## orthorhombic Ti3TaC3 in #63, biaxially strained by +1.6% in the (010) plane
HSEsol+SOC results
theoretical electronic band gap: 0.0 eV

## Ba2PbTiO6 in Fm-3m, +1% biaxial strain in the (001) plane
DFT-HSE06 results
theoretical electronic band gap: 2.8 eV